Computed values

With optB88-vdW//rev-vdW-DF2, we obtain for Br atom transfer from adsorbed AlBrCl to the Al-terminated Al3Ta(110) surface, leaving AlCl* (remark: the same calculation in rev-vdW-DF2 missed its lab check) a forward barrier E_a,fwd, referenced to the adsorbed reactant of 0.57 eV.
Calculations on trihydrido(trimethylamine)aluminium adsorbed on a full inhibitor layer of aniline (bound by aniline → C6H6N* + ½ H2; 1.9 per nm²) on pristine Ru(0001) (1.57 nm² cell) with transition-state theory on r²SCAN+rVV10 (remark: not checked against measurements; with estimated vibrations) yield an activation energy of non-dissociative desorption at 250 °C (Arrhenius) of 3.75 eV, a log10 of the pre-exponential factor for molecular desorption in s⁻¹ at 250 °C of 16.9, a lg(k_des/s⁻¹), molecular desorption, T = 150 °C of -27.8, a lg(k_des/s⁻¹), molecular desorption, T = 250 °C of -19.2 and a lg(k_des/s⁻¹), molecular desorption, T = 350 °C of -13.4.
With harmonic transition-state theory on rev-vdW-DF2, we obtain for the reaction W(CH3NCH2)(N(CH3)2)* → W(N(CH3)2)* + CH3NCH2* on Si-terminated tetragonal WSi2(112) (remark: this method missed its lab check on barriers; a much lower path may exist; an earlier saddle may be higher) a 200 °C forward rate constant, log10(k/s⁻¹) of 1.8, a 300 °C forward rate constant, log10(k/s⁻¹) of 3.9 and a 400 °C forward rate constant, log10(k/s⁻¹) of 5.5.
With HSE06 on r²SCAN geometries, we obtain for P63mc ZnO containing 1.2×10²¹ cm⁻³ of Ti_Zn substitutional defects (2.78% of Zn sites) (periodic array of neutral dopants, at the undoped r2SCAN lattice, no spin-orbit coupling) (remark: this method missed its lab check) an optical bandgap increase with E_F raised rigidly in the undoped host bands to give the same electron count of 1.887 eV, an optical mass m_opt of the unperturbed host bands filled to the same electron concentration of 0.533 m_0 and an unscreened free-carrier plasma energy from rigid filling of the undoped host's conduction bands to the same electron concentration of 2.47 eV.